When Zn6TaV3O16 (Cm) is calculated with DFT-PBEsol, the mean electronic relative permittivity is 4.820 and the long-wavelength refractive index (mean over directions) is 2.196.
When ScBi₂SbS₆ (P1) is calculated with DFT-r2SCAN, the mean electronic relative permittivity is 8.996 and the long-wavelength refractive index (mean over directions) is 2.999.
We ran r2SCAN+D3(BJ)-ATM on NaPtPS₄ (I4/mcm) and found that its mean electronic relative permittivity is 5.153 and its long-wavelength refractive index (mean over directions) is 2.270.
When Sr₃PbSe₄ (P4/mmm) is calculated with DFT-PBEsol (remark: doubtful), the mean electronic relative permittivity is 8.123 and the long-wavelength refractive index (mean over directions) is 2.850.
When Ca₂ThTeS₃ (Amm2) is calculated with DFT-r2SCAN, the mean electronic relative permittivity is 5.340 and the long-wavelength refractive index (mean over directions) is 2.311.
When Sc₂S₃ (C2/m) (-0.75% [010] uniaxial strain) is calculated with DFT-PBEsol (remark: doubtful), the mean electronic relative permittivity is 8.527 and the long-wavelength refractive index (mean over directions) is 2.920.
When SnGeC₂ (Cmmm) is calculated with BLYP (remark: doubtful), the mean electronic relative permittivity is 9.213 and the long-wavelength refractive index (mean over directions) is 3.035.
When In₂O₃ (R3̄) (+1.5% [112̄0]/[11̄00] shear strain) is calculated with DFT-PBEsol (remark: doubtful), the mean electronic relative permittivity is 4.839 and the long-wavelength refractive index (mean over directions) is 2.200. Measurements on unstrained In2O3 (Ia-3) find an electronic permittivity of 4.5. Measurements on unstrained In2O3 (cubic, Tl2O3 type, Ia-3) find a refractive index of 2.08 (at 589.3 nm).
When Ba₂TiOS₃ (Immm) is calculated with DFT-r2SCAN (remark: doubtful), the mean electronic relative permittivity is 7.153 and the long-wavelength refractive index (mean over directions) is 2.674.
When PbCO₂Cl (C2/m) (-1% equibiaxial strain in (010)) is calculated with SOGGA, the mean electronic relative permittivity is 4.725 and the long-wavelength refractive index (mean over directions) is 2.174.
We ran DFT-PBEsol on B₄As₃P (P4̄3m) (remark: doubtful) and found that its mean electronic relative permittivity is 9.797 and its long-wavelength refractive index (mean over directions) is 3.130.
When CdMg₄SeTe₄ (I4/mmm) (at a pressure of 4 GPa) is calculated with DFT-r2SCAN (remark: doubtful), the mean electronic relative permittivity is 8.163 and the long-wavelength refractive index (mean over directions) is 2.857.